The Ca<sub>Ga</sub>–V<sub>O</sub> center in β-Ga<sub>2</sub>O<sub>3</sub> (charge +2, spin 1/2, on the Ga site with 4 O at a mean 1.84 Å and the O site with 3 Ga at a mean 1.91 Å, about C1 symmetry, nucleus: O with 2 Ga at 1.90 to 2.06 Å and 1 Ca at 2.34 Å, with the most spin) was studied in HSE, where its spin-up minus spin-down p occupation in the atom's PAW sphere equals 0.673 electrons. Within HSE, the Co<sub>i</sub> defect in α-Al<sub>2</sub>O<sub>3</sub> (charge +2, spin 3/2, about Ci symmetry, nucleus: O with 4 Al at 1.90 to 2.08 Å and 1 Co at 1.99 Å, 1.99 Å from the atom with the most spin, mean of 4 alike) is found to have a spin-up minus spin-down p occupation in the atom's PAW sphere of 0.051 electrons. Within HSE, the Zn<sub>Al</sub>–Zn<sub>Al</sub> center in Al1 N1 (charge -1, spin 1/2, about Cs symmetry, nucleus: N with 3 Al at 1.85 to 1.87 Å and 1 Zn at 2.04 Å, 3.12 Å from the atom with the most spin) is found to have a spin-up minus spin-down p occupation in the atom's PAW sphere of 0.085 electrons. Zr on Si's site next to interstitial Cu in alpha-quartz SiO2 in P3221 (charge 0, spin 1/2, about C1 symmetry, nucleus: O with 2 Si at 1.63 to 1.64 Å and 1 Cu at 2.19 Å, 2.19 Å from the atom with the most spin) was studied in HSE (remark: this charge is never the stable one), where its spin-up minus spin-down p occupation in the atom's PAW sphere equals 0.008 electrons. The Mg<sub>Hf</sub>–S<sub>O</sub> center in monoclinic HfO<sub>2</sub> in P2<sub>1</sub>/c, No. 14 (charge -1, spin 1/2, on the O site with 3 Hf at a mean 2.08 Å, about C1 symmetry, nucleus: O with 2 Hf at 2.05 Å, 1 Mg at 2.21 Å and 1 S at 2.31 Å, 2.31 Å from the atom with the most spin) was studied in HSE (remark: this charge is never the stable one), where its spin-up minus spin-down p occupation in the atom's PAW sphere equals 0.290 electrons. The Li<sub>Ga</sub>–P<sub>N</sub> center in Ga1 N1 (charge -1, spin 1/2, about C3v symmetry, nucleus: N with 3 Ga at 1.89 to 1.90 Å and 1 Li at 1.96 Å, 3.1 Å from the atom with the most spin, mean of 3 alike) was studied in HSE, where its spin-up minus spin-down p occupation in the atom's PAW sphere equals 0.060 electrons. Within HSE, the Al<sub>Si</sub>–Si<sub>Hf</sub> center in hafnon (HfSiO<sub>4</sub>) (charge -2, spin 1/2, about C1 symmetry, nucleus: O with 2 Si at 1.65 to 1.76 Å and 1 Hf at 2.35 Å, 1.76 Å from the atom with the most spin) is found to have a spin-up minus spin-down p occupation in the atom's PAW sphere of 0.034 electrons. Within HSE, the Al<sub>Zr</sub>–F<sub>O</sub> center in ordered Hf<sub>0.5</sub>Zr<sub>0.5</sub>O<sub>2</sub> in Pc, No. 7 (polar orthorhombic phase, Hf and Zr in alternate (001) planes, charge -1, spin 1/2, on the O site with 1 Hf and 2 Zr at a mean 2.11 Å, about C1 symmetry, nucleus: O with 2 Zr at 2.11 to 2.31 Å and 2 Hf at 2.13 to 2.18 Å, 2.31 Å from the atom with the most spin) is found to have a spin-up minus spin-down p occupation in the atom's PAW sphere of 0.022 electrons. Y on Zr's site next to a vacancy of O in ZrSiO4 in I41/amd (charge 0, spin 1/2, about Cs symmetry, nucleus: O with 1 Si at 1.61 Å and 2 Zr at 2.23 to 2.25 Å, 1.61 Å from the atom with the most spin) was studied in HSE (remark: this charge is never the stable one), where its spin-up minus spin-down p occupation in the atom's PAW sphere equals 0.063 electrons. Within HSE, N on O's site next to N on O's site in MgO in Fm-3m (charge -1, spin 1/2, about D2h symmetry, nucleus: N with 6 Mg at 2.09 to 2.12 Å, part of the defect and with the most spin, mean of 2 alike) is found to have a spin-up minus spin-down p occupation in the atom's PAW sphere of 0.303 electrons. The Au<sub>Zr</sub> defect in baddeleyite (ZrO<sub>2</sub>) (charge -2, spin 1/2, about C1 symmetry, nucleus: O with 2 Zr at 2.00 to 2.09 Å and 1 Au at 2.08 Å, 2.08 Å from the atom with the most spin) was studied in HSE, where its spin-up minus spin-down p occupation in the atom's PAW sphere equals 0.090 electrons. The C<sub>N</sub>–N<sub>O</sub> center in N2 O1 Si2 in Cmc2<sub>1</sub>, No. 36 (charge -1, spin 1/2, about C1 symmetry, nucleus: O with 2 Si at 1.62 to 1.63 Å, 2.81 Å from the atom with the most spin) was studied in HSE, where its spin-up minus spin-down p occupation in the atom's PAW sphere equals 0.014 electrons. Within HSE, the C<sub>Si</sub>–Ti<sub>Si</sub> center in β-Si<sub>3</sub>N<sub>4</sub> (charge +1, spin 1/2, about C1 symmetry, nucleus: N with 2 Si at 1.72 Å, with the most spin) is found to have a spin-up minus spin-down p occupation in the atom's PAW sphere of 0.508 electrons. Within HSE, the Ag<sub>Zn</sub>–V<sub>Zn</sub> center in O1 Zn1 (charge -2, spin 1/2, about Cs symmetry, nucleus: O with 3 Zn at 1.89 Å, 3.33 Å from the atom with the most spin, mean of 2 alike) is found to have a spin-up minus spin-down p occupation in the atom's PAW sphere of 0.007 electrons. Within HSE, the Cr<sub>Ge</sub> defect in rutile GeO<sub>2</sub> in P4<sub>2</sub>/mnm, No. 136 (charge +1, spin 1/2, about D2h symmetry, nucleus: O with 1 Cr at 1.84 Å and 2 Ge at 1.90 to 1.96 Å, 1.84 Å from the atom with the most spin, mean of 4 alike) is found to have a spin-up minus spin-down p occupation in the atom's PAW sphere of -0.063 electrons. Within HSE, the Tc<sub>Ti</sub> defect in tetragonal SrTiO<sub>3</sub> in I4/mcm, No. 140 (charge +1, spin 1, about C1 symmetry, nucleus: O with 1 Tc at 1.89 Å, 1 Ti at 2.09 Å and 2 Sr at 2.70 to 2.72 Å, 1.89 Å from the atom with the most spin, mean of 2 alike) (remark: some of the distortion may be the host's own) is found to have a spin-up minus spin-down p occupation in the atom's PAW sphere of 0.043 electrons. The Hf<sub>La</sub>–V<sub>La</sub> center in hexagonal La<sub>2</sub>O<sub>3</sub> in P-3m1, No. 164 (charge -1, spin 1/2, about C1 symmetry, nucleus: O with 1 O at 2.20 Å and 5 La at 2.50 to 2.86 Å, with the most spin) was studied in HSE (remark: this charge is never the stable one; not fully relaxed), where its spin-up minus spin-down p occupation in the atom's PAW sphere equals 0.448 electrons.